First-principles data

Task: estimate the LAK on r2SCAN geometries result for an In atom (neighbours O at 2.09, 2.14, 2.17, 2.20 and 2.39 Å; nearest metal Ga at 3.08 Å; 3.12 Å from the defect) at interstitial H (charge +1; as a hydroxyl; nearest metals Ga at 2.5 Å, Ga at 2.5 Å, In at 2.6 Å, Ga at 2.7 Å and In at 3.1 Å) in amorphous In-Ga-Zn-O (In:Ga:Zn = 2:2:1) (remark: such values missed their lab check, which had only other elements; a learned potential made the glass).
Answer: quadrupole coupling C_Q of ¹¹⁵In 266 MHz and field-gradient asymmetry η 0.54

Q: What does r2SCAN with semicore states give for an In atom (bonded to 5 O at 2.08 to 2.39 Å) in a-InGaZnO4 (cooling rate 3 K/ps) (defect-free, melt-quenched sample 3) (remark: such values missed their lab check, which had only other elements; a learned potential made the glass)?
A: The quadrupole coupling C_Q of ¹¹⁵In is 194 MHz.